DFT results

## adsorbate-free (111) surface of CoSi2 with Si/Co/Si as its top three atomic layers, surface Si atom (bonded to 3 Co, and to O of the adsorbate; 0.1 Å above the adsorbate-free surface's top heavy atom) beside intact adsorbed HCHO, adsorbate coverage of 0.91 per nm²
RPBE ΔSCF on r2SCAN+rVV10 geometries results
remark: its lab check passed, but had no case like this
binding energy of the Si 2p3/2 photoemission line (zero at the Fermi level, calibrated using one measured line): 99.62 eV
Si 2p3/2 binding energy shift relative to the substrate peak: 0.12 eV